Calculated properties

Crystal, Space group, Theory, Formation energy [eV/atom]
orthorhombic Li5 Se12 Ta6, #58, DFT-r2SCAN, -1.14